## HfO2 [Pca21], Ta on Hf's site, net spin 1 μB at charge -2 and 0 μB at charge -3, in a metastable form at charge -3
r2SCAN results
remark: one charge is never the lowest (negative U)
mass-weighted lattice relaxation ΔQ between the -2 and -3 charge states: 8.99 amu^½ Å
largest single-atom relaxation between charge states -2 and -3: 0.51 Å